Computed values

PNO (space group I212121), -0.8% uniaxial strain along [100] | r2SCAN+D4 | lowest optical phonon at the zone centre (negative if imaginary): 237.7 cm⁻¹ | mean electronic relative permittivity: 3.081 | long-wavelength refractive index (mean over directions): 1.755
tetragonal intermetallic LaNiGa3 (space group I-4m2, no. 119) | DFT-r2SCAN | lowest optical phonon at the zone centre (negative if imaginary): 27.99 cm⁻¹
trigonal potassium lithium mercury fluoride KLiHgF6 (space group P312, no. 149) | DFT-HSE06 | lowest optical phonon at the zone centre (negative if imaginary): -733.8 cm⁻¹
monoclinic H4SnP2F2 (space group C2/m, no. 12) | r2SCAN+D3(BJ) | lowest optical phonon at the zone centre (negative if imaginary): 64.79 cm⁻¹
rock salt hafnium monocarbide (space group Fm-3m, no. 225), +2% (111) biaxial strain | SG4 | lowest optical phonon at the zone centre (negative if imaginary): 414.8 cm⁻¹
Cd6S5Se (space group C2/m) | DFT-r2SCAN | lowest optical phonon at the zone centre (negative if imaginary): 48.64 cm⁻¹
orthorhombic intermetallic HfTi2Mo (space group Immm, no. 71), at the lattice parameters of HfTi2Cr | DFT-r2SCAN | lowest optical phonon at the zone centre (negative if imaginary): 108.7 cm⁻¹
tetragonal hafnium aluminum carbide HfAlC2 (space group P4/mmm, no. 123) | DFT-PBEsol | lowest optical phonon at the zone centre (negative if imaginary): 153.3 cm⁻¹ | resistivity from phonons at 300 K (in the basal plane): 29.02 μΩ cm | resistivity from phonons at 300 K (along c): 14.13 μΩ cm | electron-phonon coupling constant λ: 0.723 | electrons' mean free path at 300 K: 4.609 nm